Simulation summary

According to LDA, Sr$_2$HgSn intermetallic (space group P4/mmm) (P4/mmm order with 33% unlike pairs) (remark: doubtful: it includes the strain energy of another functional's geometry) has a total-energy difference E − E(ordered Fm$\bar{3}$m) of 78.67 meV per atom.